Relaxed structures from a DFT study of Li on Ga's site next to N on O's site in Ga2O3 (C2/m); at a 3-fold site of O and a 4-fold site of Ga

They can include metastable forms, forms that only their symmetry keeps from distorting, and reference structures, such as a clean host or a free molecule. Many lattices were held, and may come from another functional. Learned potentials proposed many of the starting structures, and made any amorphous part.

A supercell with the defect (31 Ga, 1 Li, 1 N and 47 O atoms, charge +1, net moment 2 μB), relaxed in r2SCAN:
80
Lattice="-7.5171 -1.5199 5.6388 -6.1283 7.5996 -0.0022 -4.7395 -7.5996 -5.6432" pbc="T T T"
Ga -6.978 -6.131 -4.58
Ga -6.952 -3.016 -4.648
O -5.097 -6.076 -4.26
O -11.146 -1.52 -4.272
Ga -4.123 -4.546 -4.012
Ga -10.182 -3.056 -4.001
Ga -10.211 0.022 -3.947
O -7.35 -4.549 -3.505
O -7.28 -1.502 -3.462
O -7.287 -7.619 -3.392
O -9.633 3.012 -2.311
O -9.67 -6.06 -2.196
O -9.655 -3.038 -2.234
O -3.562 -1.574 -2.213
O -9.706 0.027 -2.2
Ga -6.908 -4.588 -1.742
Ga -12.958 -3.031 -1.686
Ga -6.818 -1.575 -1.666
Ga -12.934 0.005 -1.623
Ga -6.791 1.485 -1.636
O -11.973 -4.557 -1.386
O -5.847 -3.118 -1.366
O -11.951 -1.528 -1.362
O -5.822 -0.054 -1.38
O -5.82 3.015 -1.321
O -11.998 1.555 -1.236
Ga -10.066 -7.568 -1.073
Ga -10.07 -4.529 -1.065
Ga -3.856 -3.106 -1.082
Ga -10.034 -1.512 -1.06
Ga -10.01 1.561 -1.054
Ga -3.936 -0.113 -0.995
O -14.338 -3.042 -0.406
O -8.17 -1.524 -0.377
O -8.112 1.468 -0.357
O -8.097 4.596 -0.365
O -8.152 -4.617 -0.33
O -14.28 0.036 -0.309
O -2.032 -0.022 -0.322
O -10.114 3.047 0.198
O -4.123 4.588 0.243
O -10.305 -6.08 0.32
O -10.203 -3.062 0.342
O -10.195 0.002 0.326
O -4.086 -1.55 0.371
O -16.344 -1.44 0.426
O -4.111 1.48 0.412
Li -11.866 3.215 0.581
Ga -8.282 -0.009 1.014
Ga -14.663 1.549 1.034
Ga -8.388 3.033 1.033
Ga -8.316 -3.01 1.079
Ga -14.397 -1.473 1.076
Ga -8.33 6.054 1.052
O -12.584 -4.525 1.339
O -6.505 -3.019 1.424
O -12.479 -1.463 1.382
O -6.409 -0.046 1.422
O -6.443 3.028 1.388
Ga -11.54 -3.04 1.651
Ga -5.434 -1.62 1.685
Ga -5.474 1.496 1.696
Ga -11.309 -0.074 1.761
O -12.009 1.789 1.867
O -8.682 -4.583 2.212
O -8.815 -1.486 2.209
O -14.683 0.06 2.206
O -8.71 1.497 2.19
O -8.714 4.547 2.204
N -11.443 2.461 2.796
O -11.053 -0.101 3.547
O -11.064 6.08 3.475
Ga -8.259 -1.515 3.961
Ga -8.223 1.517 3.951
Ga -14.299 3.032 3.973
O -13.324 4.58 4.237
O -7.24 -0.007 4.275
Ga -11.482 1.384 4.715
Ga -11.516 4.74 4.763
O -9.599 1.57 5.227

A supercell with the defect (31 Ga, 1 Li, 1 N and 47 O atoms, charge +1, net moment 2 μB), relaxed in HSE06:
80
Lattice="-7.5171 -1.5199 5.6388 -6.1283 7.5996 -0.0022 -4.7395 -7.5996 -5.6432" pbc="T T T"
Ga -6.978 -6.137 -4.566
Ga -6.951 -3.014 -4.645
O -5.096 -6.079 -4.271
O -11.144 -1.518 -4.281
Ga -4.139 -4.548 -4.02
Ga -10.193 -3.052 -4.002
Ga -10.221 0.023 -3.947
O -7.322 -4.549 -3.496
O -7.255 -1.497 -3.462
O -7.266 -7.621 -3.384
O -9.657 3.011 -2.324
O -9.703 -6.058 -2.199
O -9.685 -3.034 -2.236
O -3.585 -1.577 -2.219
O -9.739 0.028 -2.2
Ga -6.901 -4.587 -1.731
Ga -12.961 -3.031 -1.685
Ga -6.813 -1.572 -1.663
Ga -12.932 0.005 -1.614
Ga -6.78 1.489 -1.638
O -11.984 -4.555 -1.388
O -5.852 -3.115 -1.369
O -11.962 -1.53 -1.355
O -5.826 -0.052 -1.376
O -5.812 3.016 -1.326
O -12.003 1.553 -1.234
Ga -10.075 -7.565 -1.081
Ga -10.08 -4.524 -1.071
Ga -3.851 -3.11 -1.095
Ga -10.041 -1.51 -1.06
Ga -10.009 1.563 -1.061
Ga -3.937 -0.121 -0.997
O -14.344 -3.038 -0.414
O -8.176 -1.522 -0.392
O -8.11 1.465 -0.375
O -8.095 4.6 -0.382
O -8.167 -4.623 -0.344
O -14.29 0.035 -0.318
O -2.035 -0.022 -0.328
O -10.099 3.049 0.185
O -10.313 -6.082 0.325
O -10.191 0 0.338
O -4.123 4.592 0.258
O -10.203 -3.064 0.351
O -4.083 -1.544 0.381
O -16.347 -1.441 0.438
O -4.106 1.485 0.427
Li -11.838 3.23 0.596
Ga -8.276 -0.009 1.009
Ga -14.683 1.552 1.031
Ga -8.384 3.034 1.031
Ga -8.329 6.055 1.05
Ga -8.313 -3.009 1.079
Ga -14.391 -1.467 1.079
O -12.582 -4.526 1.329
O -6.506 -3.003 1.396
O -12.471 -1.462 1.381
O -6.405 -0.04 1.414
O -6.436 3.031 1.374
Ga -11.548 -3.043 1.646
Ga -5.441 -1.614 1.682
Ga -5.482 1.499 1.692
Ga -11.299 -0.084 1.769
O -11.969 1.797 1.879
O -8.654 -4.587 2.21
O -8.794 -1.486 2.212
O -14.659 0.068 2.203
O -8.683 1.499 2.184
O -8.689 4.548 2.201
N -11.416 2.45 2.804
O -11.094 6.081 3.476
O -11.069 -0.108 3.551
Ga -8.226 1.518 3.949
Ga -8.255 -1.515 3.964
Ga -14.287 3.031 3.972
O -13.322 4.58 4.235
O -7.251 -0.004 4.275
Ga -11.48 1.376 4.728
Ga -11.521 4.749 4.778
O -9.604 1.577 5.218

A supercell with the defect (31 Ga, 1 Li, 1 N and 47 O atoms, charge +1, net moment 2 μB), relaxed in PBEsol:
80
Lattice="-7.5171 -1.5199 5.6388 -6.1283 7.5996 -0.0022 -4.7395 -7.5996 -5.6432" pbc="T T T"
Ga -6.978 -6.129 -4.58
Ga -6.951 -3.013 -4.646
O -5.097 -6.076 -4.257
O -11.146 -1.519 -4.272
Ga -4.127 -4.546 -4.014
Ga -10.185 -3.055 -3.999
Ga -10.213 0.022 -3.948
O -7.358 -4.547 -3.505
O -7.282 -1.499 -3.464
O -7.292 -7.616 -3.391
O -9.624 3.015 -2.319
O -9.666 -6.06 -2.198
O -9.649 -3.037 -2.234
O -3.555 -1.573 -2.213
O -9.703 0.029 -2.202
Ga -6.91 -4.588 -1.746
Ga -12.96 -3.03 -1.688
Ga -6.817 -1.575 -1.668
Ga -12.933 0.008 -1.623
Ga -6.787 1.486 -1.639
O -11.978 -4.556 -1.387
O -5.852 -3.119 -1.363
O -11.955 -1.528 -1.362
O -5.825 -0.054 -1.382
O -5.823 3.015 -1.319
O -12.003 1.558 -1.225
Ga -10.069 -7.57 -1.082
Ga -10.074 -4.528 -1.07
Ga -3.853 -3.107 -1.088
Ga -10.037 -1.511 -1.064
Ga -10.008 1.565 -1.064
Ga -3.94 -0.114 -0.993
O -14.338 -3.04 -0.405
O -8.17 -1.523 -0.379
O -8.11 1.469 -0.361
O -8.096 4.597 -0.365
O -8.154 -4.616 -0.33
O -14.283 0.034 -0.312
O -2.034 -0.023 -0.32
O -10.115 3.047 0.192
O -4.124 4.591 0.248
O -10.31 -6.08 0.314
O -10.203 -3.062 0.341
O -10.194 0.006 0.321
O -4.089 -1.552 0.373
O -16.346 -1.439 0.424
O -4.112 1.483 0.408
Li -11.872 3.213 0.574
Ga -8.276 -0.007 1.011
Ga -14.673 1.549 1.034
Ga -8.39 3.035 1.033
Ga -8.314 -3.009 1.08
Ga -14.391 -1.473 1.074
Ga -8.33 6.056 1.055
O -12.583 -4.524 1.341
O -6.506 -3.022 1.431
O -12.471 -1.461 1.383
O -6.406 -0.043 1.421
O -6.443 3.03 1.39
Ga -11.54 -3.041 1.653
Ga -5.439 -1.621 1.685
Ga -5.474 1.5 1.694
Ga -11.286 -0.087 1.769
O -11.957 1.814 1.905
O -8.684 -4.584 2.211
O -8.831 -1.481 2.206
O -14.682 0.06 2.203
O -8.716 1.497 2.186
O -8.72 4.548 2.203
N -11.409 2.473 2.842
O -11.06 6.077 3.473
O -11.042 -0.106 3.553
Ga -8.225 1.517 3.947
Ga -8.265 -1.513 3.957
Ga -14.296 3.032 3.972
O -13.331 4.584 4.235
O -7.246 -0.007 4.272
Ga -11.478 1.394 4.708
Ga -11.522 4.739 4.761
O -9.594 1.568 5.234

A supercell with the defect (31 Ga, 1 Li, 1 N and 47 O atoms, charge +1, net moment 2 μB), relaxed in RPBE:
80
Lattice="-7.5171 -1.5199 5.6388 -6.1283 7.5996 -0.0022 -4.7395 -7.5996 -5.6432" pbc="T T T"
Ga -6.985 -6.13 -4.585
Ga -6.953 -3.014 -4.646
O -5.102 -6.071 -4.229
O -11.151 -1.525 -4.25
Ga -4.108 -4.544 -4.002
Ga -10.172 -3.062 -3.995
Ga -10.203 0.021 -3.945
O -7.414 -4.547 -3.517
O -7.332 -1.506 -3.46
O -7.339 -7.617 -3.388
O -9.571 3.016 -2.312
O -9.603 -6.061 -2.2
O -9.587 -3.042 -2.238
O -3.511 -1.571 -2.213
O -9.638 0.03 -2.209
Ga -6.926 -4.595 -1.77
Ga -12.955 -3.034 -1.687
Ga -6.823 -1.581 -1.674
Ga -12.932 0.004 -1.629
Ga -6.8 1.482 -1.631
O -11.961 -4.559 -1.389
O -5.85 -3.128 -1.372
O -11.937 -1.53 -1.382
O -5.821 -0.058 -1.395
O -5.828 3.014 -1.316
O -11.997 1.559 -1.244
Ga -10.045 -7.573 -1.082
Ga -10.054 -4.532 -1.067
Ga -3.853 -3.105 -1.08
Ga -10.018 -1.513 -1.072
Ga -10.004 1.566 -1.065
Ga -3.934 -0.106 -1.002
O -14.327 -3.046 -0.399
O -8.153 -1.524 -0.36
O -8.118 -4.615 -0.306
O -14.259 0.035 -0.295
O -2.024 -0.021 -0.311
O -8.105 1.475 -0.334
O -8.092 4.59 -0.338
O -10.148 3.045 0.209
O -4.133 4.588 0.225
O -10.3 -6.079 0.313
O -10.204 -3.061 0.331
O -10.209 0.01 0.305
O -4.1 -1.557 0.36
O -16.35 -1.44 0.411
O -4.126 1.476 0.39
Li -11.925 3.202 0.517
Ga -8.284 -0.007 1.026
Ga -8.311 -3.01 1.094
Ga -14.401 -1.48 1.082
Ga -14.649 1.549 1.053
Ga -8.415 3.033 1.052
Ga -8.341 6.051 1.071
O -12.584 -4.523 1.363
O -12.48 -1.461 1.385
O -6.41 -0.052 1.447
O -6.456 3.027 1.422
O -6.498 -3.05 1.466
Ga -11.526 -3.035 1.657
Ga -5.429 -1.638 1.689
Ga -5.466 1.494 1.701
Ga -11.306 -0.063 1.755
O -12.039 1.818 1.873
O -8.734 -4.577 2.226
O -8.865 -1.483 2.211
O -14.723 0.052 2.217
O -8.772 1.493 2.205
O -8.788 4.543 2.222
N -11.453 2.503 2.788
O -11.01 -0.091 3.537
O -11.007 6.072 3.467
Ga -8.218 1.515 3.949
Ga -8.268 -1.509 3.954
Ga -14.31 3.032 3.979
O -13.332 4.585 4.232
O -7.229 -0.009 4.273
Ga -11.476 1.402 4.688
Ga -11.513 4.729 4.737
O -9.587 1.569 5.235
